Relaxed structures from a DFT study of Sn on Ga's site at the As core of the 90° Shockley partial in GaAs (F-43m)

They can include metastable forms and reference structures, such as a clean host or a free molecule. Learned potentials proposed many of the starting structures, and made any amorphous part.

The defect in the dipole's cell (As288Ga287Sn, charge -1), relaxed in r2SCAN:
576
Lattice="19.6274 -19.6999 0.0151 21.968 19.6999 -0.0305 0 0 16.0337" pbc="T T T"
As 22.623 -13.537 0.008
Ga 17.998 -12.711 0.01
As 10.973 -10.258 0.016
As 17.966 -10.252 0.009
As 24.877 -10.233 0.006
Ga 20.287 -9.435 0.01
As 20.318 -6.98 0.014
As 27.198 -6.989 0.01
Ga 22.634 -6.154 0.013
Ga 29.5 -6.2 0.023
Ga 8.594 -6.114 0.014
Ga 15.7 -6.143 0.004
As 29.535 -3.754 0.021
As 8.503 -3.658 0.015
As 15.827 -3.687 0.001
As 22.745 -3.701 0.019
Ga 3.813 -2.863 0.007
Ga 18.188 -2.874 0.01
Ga 25.058 -2.864 0.009
As 18.521 -0.43 0.01
As 25.304 -0.418 0.039
Ga 1.115 0.418 0.012
Ga 20.841 0.416 0
As 28.103 2.828 0.019
As 35.437 2.822 -0.007
As 21.137 2.865 0.008
As 14.356 2.997 -0.004
Ga 16.64 3.743 0.006
Ga 23.47 3.699 0.009
As 30.579 6.099 0.021
As 16.712 6.177 0.007
As 23.58 6.158 0.005
Ga 32.921 6.948 -0.008
Ga 19.005 6.984 0.001
Ga 25.907 6.98 0.01
As 12.132 9.412 -0.013
As 19.026 9.43 -0.002
As 25.944 9.441 -0.002
Ga 14.431 10.198 0.018
Ga 21.321 10.261 -0.009
Ga 28.269 10.263 0.004
As 14.408 12.635 0.048
As 21.284 12.716 -0.019
As 28.246 12.728 -0.012
Ga 16.692 13.451 -0.018
Ga 23.585 13.544 -0.019
As 3.454 -0.413 0.073
Ga 7.908 0.4 0.057
Ga 30.493 3.606 0.095
Ga 31.844 -3.075 0.174
Ga 13.882 0.616 0.276
As 32.376 -0.696 0.744
Ga 11.639 0.609 1.308
As 34.716 -0.621 1.752
Ga 12.176 -6.05 1.943
As 12.238 -3.568 1.854
As 10.965 2.931 1.899
Ga 8.703 7.013 1.949
As 16.983 -16.817 2.001
Ga 19.287 -15.982 2.01
As 19.17 -13.531 2.01
As 26.045 -13.504 1.991
Ga 14.464 -12.748 2.011
Ga 21.476 -12.712 2.011
As 14.461 -10.265 2.007
As 21.439 -10.258 2.011
As 28.305 -10.256 1.994
Ga 30.616 -9.509 2.004
Ga 9.812 -9.389 2.024
Ga 16.797 -9.436 2.015
Ga 23.742 -9.429 2.013
As 30.605 -7.085 2.01
As 16.835 -6.969 2.024
As 23.768 -6.979 2.015
As 9.827 -6.896 2.013
Ga 19.172 -6.156 2.021
Ga 26.073 -6.166 2.011
As 5.027 -3.666 2.02
As 19.293 -3.698 2.032
As 26.157 -3.713 2.012
Ga 35.117 -3.037 1.986
Ga 21.628 -2.863 2.024
Ga 28.462 -2.916 2.024
Ga 14.682 -2.812 1.986
As 28.682 -0.455 1.967
As 21.886 -0.411 2.042
Ga 17.493 0.403 2.043
Ga 24.209 0.435 2.024
Ga 39.307 0.433 1.964
As 4.236 2.874 1.997
As 17.714 2.859 2.011
As 24.607 2.876 2.022
Ga 34.139 3.567 1.994
Ga 20.017 3.69 2.016
Ga 26.981 3.688 2.026
Ga 6.491 3.756 1.961
Ga 13.209 3.817 1.974
As 20.128 6.147 2.007
As 34.091 6.069 1.986
As 13.269 6.235 2.004
As 27.07 6.155 2.019
Ga 29.421 6.948 2.034
Ga 15.575 6.974 2.01
Ga 22.435 6.984 2.008
As 15.585 9.409 2.017
As 22.473 9.443 1.999
As 29.457 9.436 2.009
Ga 17.874 10.23 2.003
Ga 24.785 10.275 2.001
As 17.841 12.676 1.995
As 24.762 12.735 1.99
Ga 20.123 13.517 1.987
Ga 27.079 13.573 1.995
As 20.019 15.97 1.971
Ga 22.295 16.815 1.972
As 21.983 19.273 1.979
Ga 32.895 -6.32 2.097
Ga 7.347 -2.789 2.061
As 15.202 -0.403 2.067
Ga 4.652 0.426 2.062
As 31.682 2.759 2.105
As 32.868 -3.892 2.197
As 7.034 -0.335 2.203
Ga 30.933 0.4 2.401
As 11.751 -0.362 3.637
Ga 35.752 0.413 3.84
Ga 11.19 -2.75 3.915
As 38.122 -0.431 3.901
Ga 9.855 3.803 3.928
As 9.844 6.234 3.946
As 20.44 -16.822 4.013
Ga 22.731 -15.992 4.02
As 15.675 -13.541 4.008
As 22.619 -13.542 4.016
Ga 17.999 -12.716 4.012
Ga 24.91 -12.718 4.011
As 10.977 -10.262 4.021
As 17.971 -10.258 4.014
As 24.865 -10.273 4.014
Ga 27.161 -9.475 4.004
Ga 13.3 -9.389 4.003
Ga 20.291 -9.439 4.015
As 20.327 -6.984 4.019
As 27.157 -7.043 4.014
As 13.32 -6.9 3.984
Ga 29.467 -6.333 4.014
Ga 22.641 -6.153 4.018
Ga 15.677 -6.112 4.026
Ga 8.672 -5.998 4.024
As 29.45 -3.921 4.006
As 36.253 -3.777 4.005
As 22.756 -3.699 4.021
As 15.771 -3.646 4.04
As 8.7 -3.491 4.029
Ga 3.791 -2.875 4.013
Ga 18.152 -2.855 4.035
Ga 25.071 -2.873 4.017
As 3.453 -0.42 4.016
As 25.319 -0.418 4.018
Ga 1.139 0.424 3.992
Ga 27.629 0.392 3.962
As 28.131 2.827 4.042
As 14.281 2.866 3.963
As 21.14 2.87 4.025
As 35.419 2.853 3.973
As 7.571 3 3.992
Ga 16.579 3.671 4.009
Ga 23.47 3.71 4.022
Ga 37.752 3.701 3.966
As 16.683 6.124 4.01
As 23.587 6.172 4.015
Ga 32.93 6.943 4
Ga 12.136 7.014 4.007
Ga 18.982 6.951 4.01
Ga 25.916 7.001 4.016
As 12.13 9.44 4.012
As 19.015 9.404 4.003
As 25.964 9.469 4.005
Ga 14.443 10.179 4.028
Ga 21.311 10.245 4.003
Ga 28.296 10.309 4.004
As 21.278 12.701 3.992
As 28.305 12.792 3.994
Ga 16.696 13.473 4.003
Ga 23.576 13.533 3.992
As 23.465 15.987 3.979
Ga 18.866 16.813 3.964
As 18.483 -0.41 4.105
Ga 14.049 0.393 4.055
Ga 20.818 0.421 4.072
Ga 30.553 3.605 4.11
As 30.587 6.096 4.058
As 14.433 12.606 4.056
Ga 31.667 -3.057 4.19
Ga 8.07 0.612 4.291
As 31.138 -0.65 4.698
Ga 10.307 0.601 5.331
As 28.872 -0.612 5.81
As 34.828 -0.477 5.865
Ga 39.27 0.421 5.922
As 10.937 2.924 5.91
As 16.96 -16.824 6.005
Ga 19.271 -15.994 6.015
As 19.161 -13.539 6.02
As 26.043 -13.501 6.029
Ga 14.506 -12.701 6.013
Ga 21.47 -12.72 6.022
As 21.433 -10.264 6.022
As 28.309 -10.257 6.008
As 14.484 -10.233 6.003
Ga 30.612 -9.482 6.033
Ga 9.813 -9.39 6.024
Ga 16.816 -9.422 6.017
Ga 23.736 -9.438 6.017
As 30.605 -7.053 6.04
As 16.855 -6.964 6.015
As 23.76 -6.989 6.024
As 9.826 -6.899 6.026
Ga 19.19 -6.152 6.023
Ga 26.066 -6.194 6.023
Ga 12.173 -6.052 6.008
As 5.002 -3.696 6.011
As 19.317 -3.698 6.024
As 26.134 -3.748 6.028
As 12.225 -3.565 6.009
Ga 28.437 -3.018 6
Ga 21.655 -2.864 6.031
Ga 35.089 -2.944 5.98
Ga 7.307 -2.809 6.013
As 21.973 -0.417 6.045
Ga 24.294 0.436 6.041
As 4.232 2.88 6.013
As 17.688 2.859 6.025
As 24.613 2.884 6.028
Ga 13.228 3.711 5.977
Ga 20.006 3.684 6.024
Ga 26.972 3.698 6.021
Ga 34.23 3.686 6.014
Ga 6.497 3.759 6.021
As 20.12 6.143 6.019
As 13.254 6.16 5.997
As 27.071 6.163 6.02
As 34.153 6.152 5.999
Ga 15.558 6.94 6.014
Ga 8.708 7.006 5.968
Ga 22.43 6.977 6.017
Ga 29.413 6.98 6.033
As 15.584 9.376 6.022
As 22.468 9.435 6.01
As 29.452 9.457 6.013
Ga 17.873 10.211 6.005
Ga 24.781 10.263 6.009
As 17.849 12.657 5.994
As 24.751 12.721 5.997
Ga 20.123 13.524 5.992
Ga 27.066 13.551 5.993
As 20.022 15.982 5.972
Ga 22.299 16.827 5.98
As 21.992 19.287 5.962
Ga 32.905 -6.304 6.061
As 32.88 -3.872 6.108
Ga 14.636 -2.783 6.067
As 6.752 -0.4 6.096
Ga 4.474 0.417 6.055
Ga 17.304 0.416 6.1
As 31.908 2.815 6.106
As 14.914 -0.333 6.213
Ga 32.585 0.424 6.322
As 10.197 -0.386 7.64
Ga 10.813 -2.774 7.915
Ga 35.935 0.378 7.857
Ga 9.869 3.773 7.93
As 20.43 -16.823 8.023
Ga 22.721 -15.993 8.027
As 15.679 -13.531 8.02
As 22.623 -13.536 8.026
Ga 18.001 -12.708 8.026
Ga 24.906 -12.673 8.021
As 10.98 -10.247 8.031
As 17.971 -10.248 8.026
As 24.88 -10.231 8.023
Ga 13.314 -9.412 8.012
Ga 20.292 -9.431 8.028
Ga 27.184 -9.428 8.013
As 20.329 -6.973 8.032
As 27.206 -6.982 8.028
As 13.355 -6.94 7.991
Ga 29.513 -6.195 8.044
Ga 8.594 -6.113 8.031
Ga 15.705 -6.138 8.022
Ga 22.648 -6.147 8.032
As 36.251 -3.803 7.961
As 8.502 -3.657 8.033
As 15.833 -3.683 8.021
As 22.775 -3.689 8.037
As 29.563 -3.741 8.042
Ga 3.813 -2.862 8.028
Ga 18.195 -2.869 8.033
Ga 25.102 -2.862 8.041
As 18.534 -0.426 8.036
As 25.503 -0.418 7.977
As 38.237 -0.438 7.951
Ga 1.114 0.419 8.036
Ga 20.861 0.416 8.036
Ga 27.898 0.408 7.983
As 35.444 2.821 7.997
As 7.626 2.881 8.002
As 21.141 2.867 8.03
As 28.183 2.856 7.997
As 14.354 2.998 8.015
Ga 16.637 3.746 8.028
Ga 23.473 3.702 8.033
Ga 37.751 3.709 7.992
As 30.597 6.117 8.023
As 9.838 6.206 7.968
As 16.709 6.18 8.027
As 23.581 6.16 8.025
Ga 12.135 6.982 7.999
Ga 19.001 6.987 8.021
Ga 25.91 6.976 8.027
Ga 32.936 6.964 8.002
As 12.13 9.413 8.011
As 19.024 9.433 8.017
As 25.945 9.439 8.016
Ga 14.439 10.173 8.021
Ga 21.319 10.264 8.012
Ga 28.269 10.266 8.02
As 14.423 12.6 8.036
As 21.283 12.719 8.001
As 28.245 12.73 8.006
Ga 16.694 13.454 7.987
Ga 23.584 13.547 8.001
As 23.478 16.001 7.989
Ga 18.865 16.797 7.973
As 3.453 -0.412 8.094
Ga 7.907 0.4 8.076
Ga 30.583 3.631 8.056
Ga 31.883 -3.041 8.161
Ga 13.876 0.618 8.297
As 32.471 -0.646 8.543
Ga 11.636 0.611 9.328
As 34.716 -0.636 9.712
As 12.239 -3.566 9.871
As 10.963 2.932 9.918
As 16.978 -16.817 10.017
Ga 19.283 -15.983 10.028
As 19.17 -13.53 10.028
As 26.044 -13.502 10.01
Ga 14.473 -12.736 10.025
Ga 21.477 -12.709 10.028
As 14.469 -10.255 10.023
As 21.445 -10.254 10.029
As 28.303 -10.253 10.014
Ga 30.609 -9.494 10.027
Ga 9.815 -9.386 10.04
Ga 16.804 -9.428 10.033
Ga 23.748 -9.421 10.031
As 30.598 -7.068 10.043
As 16.845 -6.961 10.04
As 23.781 -6.969 10.034
As 9.828 -6.894 10.03
Ga 19.184 -6.149 10.038
Ga 26.088 -6.148 10.034
Ga 12.178 -6.048 9.96
As 5.026 -3.667 10.04
As 19.315 -3.69 10.047
As 26.203 -3.694 10.044
Ga 35.133 -3.049 9.976
Ga 21.658 -2.856 10.042
Ga 14.683 -2.81 10.002
As 21.993 -0.41 10.034
As 28.842 -0.435 10.045
Ga 24.368 0.416 10.018
Ga 39.277 0.429 9.976
As 4.236 2.875 10.016
As 17.714 2.864 10.03
As 24.641 2.87 10.025
Ga 34.152 3.591 9.994
Ga 20.018 3.695 10.034
Ga 27.016 3.66 10.039
Ga 6.49 3.758 9.98
Ga 13.207 3.819 9.992
As 27.087 6.136 10.023
As 34.106 6.088 9.997
As 13.267 6.237 10.023
As 20.127 6.15 10.025
Ga 8.701 7.017 9.968
Ga 15.573 6.979 10.031
Ga 22.435 6.984 10.027
Ga 29.43 6.952 10.039
As 15.581 9.412 10.037
As 22.472 9.444 10.018
As 29.46 9.438 10.021
Ga 17.87 10.234 10.02
Ga 24.785 10.273 10.018
As 17.834 12.681 10.009
As 24.761 12.734 10.009
Ga 20.116 13.522 10.004
Ga 27.078 13.572 10.014
As 20.009 15.975 9.986
Ga 22.287 16.817 9.99
As 21.963 19.274 9.996
Ga 32.91 -6.368 10.072
As 32.92 -3.964 10.125
Ga 28.522 -2.892 10.068
Ga 7.346 -2.789 10.08
As 15.203 -0.4 10.083
Ga 4.65 0.427 10.083
Ga 17.492 0.407 10.06
As 31.718 2.817 10.092
As 7.032 -0.336 10.222
Ga 31.182 0.421 10.254
As 11.75 -0.362 11.654
Ga 35.689 0.401 11.845
Ga 11.19 -2.75 11.932
As 38.081 -0.432 11.917
Ga 9.854 3.805 11.946
As 20.438 -16.821 12.031
Ga 22.73 -15.99 12.037
As 15.673 -13.545 12.025
As 22.62 -13.539 12.033
Ga 17.997 -12.718 12.03
Ga 24.911 -12.711 12.029
As 10.981 -10.258 12.037
As 17.973 -10.258 12.031
As 24.871 -10.264 12.032
Ga 27.165 -9.455 12.024
Ga 13.304 -9.385 12.019
Ga 20.294 -9.436 12.033
As 20.336 -6.98 12.036
As 27.167 -7.021 12.038
As 13.323 -6.897 12
Ga 29.463 -6.256 12.045
Ga 15.681 -6.109 12.041
Ga 22.652 -6.144 12.037
Ga 8.672 -6 12.041
As 36.242 -3.778 12.019
As 22.783 -3.691 12.04
As 8.699 -3.493 12.047
Ga 3.785 -2.875 12.031
Ga 18.16 -2.852 12.044
As 3.443 -0.42 12.033
As 25.432 -0.414 12.048
Ga 1.125 0.423 12.009
As 35.403 2.849 11.985
As 14.281 2.867 11.979
As 21.153 2.867 12.031
As 7.571 3.001 12.009
Ga 16.578 3.677 12.026
Ga 23.489 3.697 12.031
Ga 37.744 3.694 11.984
As 16.681 6.131 12.031
As 9.844 6.236 11.963
As 23.595 6.161 12.024
Ga 32.937 6.949 12.011
Ga 12.135 7.02 12.024
Ga 18.98 6.956 12.027
Ga 25.925 6.988 12.022
As 12.127 9.445 12.029
As 19.011 9.408 12.02
As 25.968 9.459 12.016
Ga 21.308 10.248 12.02
Ga 28.298 10.303 12.02
As 21.272 12.704 12.009
As 28.306 12.787 12.011
Ga 16.686 13.472 12.018
Ga 23.572 13.533 12.008
As 23.457 15.988 11.996
Ga 18.853 16.814 11.981
As 29.513 -3.841 12.07
As 15.776 -3.643 12.052
Ga 31.811 -3.089 12.096
Ga 25.106 -2.857 12.054
As 18.511 -0.409 12.102
Ga 14.048 0.394 12.07
Ga 20.86 0.415 12.053
Ga 27.8 0.353 12.145
As 28.143 2.824 12.067
Ga 30.526 3.626 12.083
As 30.592 6.112 12.067
Ga 14.439 10.189 12.051
As 14.421 12.614 12.075
As 31.299 -0.761 12.316
Ga 8.071 0.612 12.307
Ga 10.308 0.602 13.348
As 34.895 -0.5 13.948
Ga 39.244 0.416 13.94
As 10.938 2.925 13.926
As 16.954 -16.827 14.024
Ga 19.268 -15.996 14.032
As 19.16 -13.539 14.037
As 26.044 -13.499 14.046
Ga 14.505 -12.702 14.03
Ga 21.47 -12.717 14.038
As 21.436 -10.261 14.04
As 28.31 -10.253 14.025
As 14.482 -10.234 14.02
Ga 30.61 -9.47 14.047
Ga 9.814 -9.393 14.042
Ga 16.815 -9.424 14.033
Ga 23.739 -9.427 14.034
As 16.853 -6.966 14.03
As 23.769 -6.976 14.044
As 9.826 -6.901 14.043
Ga 19.188 -6.153 14.036
Ga 26.075 -6.156 14.044
Ga 12.173 -6.052 14.024
As 5.001 -3.698 14.026
As 19.314 -3.7 14.034
As 12.226 -3.566 14.024
Ga 35.099 -2.973 14.022
Ga 21.652 -2.867 14.037
Ga 7.307 -2.81 14.028
Ga 28.471 -2.825 14.045
As 21.967 -0.42 14.044
Ga 24.289 0.424 14.033
As 4.233 2.88 14.029
As 17.693 2.858 14.035
As 24.618 2.875 14.042
Ga 13.229 3.712 13.992
Ga 20.012 3.68 14.031
Ga 26.978 3.701 14.049
Ga 34.241 3.689 14.034
Ga 6.497 3.761 14.037
As 20.123 6.141 14.03
As 13.255 6.161 14.011
As 27.069 6.164 14.037
As 34.149 6.153 14.018
Ga 8.709 7.01 13.984
Ga 15.555 6.951 14.036
Ga 22.435 6.971 14.027
As 15.577 9.391 14.05
As 22.469 9.431 14.021
As 29.454 9.451 14.032
Ga 17.869 10.215 14.024
Ga 24.783 10.258 14.02
As 17.84 12.661 14.013
As 24.751 12.717 14.01
Ga 20.116 13.526 14.01
Ga 27.066 13.548 14.008
As 20.009 15.986 13.992
Ga 22.289 16.827 13.998
As 21.974 19.286 13.978
As 30.601 -7.042 14.054
Ga 32.9 -6.285 14.091
As 32.875 -3.855 14.135
As 26.186 -3.711 14.059
Ga 14.638 -2.783 14.079
As 6.751 -0.4 14.11
As 28.953 -0.447 14.136
Ga 4.473 0.417 14.068
Ga 17.316 0.414 14.098
As 31.86 2.932 14.128
Ga 29.41 6.973 14.053
As 14.922 -0.333 14.221
Sn 32.41 0.35 14.321
As 10.197 -0.387 15.655
Ga 10.814 -2.774 15.931
Ga 35.951 0.389 15.933
Ga 9.871 3.773 15.946
As 20.43 -16.824 16.038
Ga 22.721 -15.993 16.042
As 15.676 -13.533 16.039
Ga 24.905 -12.675 16.037
Ga 13.308 -9.42 16.029
Ga 27.18 -9.432 16.028
As 13.351 -6.946 16.007
As 36.245 -3.809 16.01
As 38.244 -0.44 15.991
Ga 27.633 0.372 15.959
As 7.627 2.881 16.017
Ga 37.751 3.709 16.012
As 9.839 6.207 15.982
Ga 12.137 6.981 16.012
As 23.478 15.999 16.002
Ga 18.86 16.793 16.005
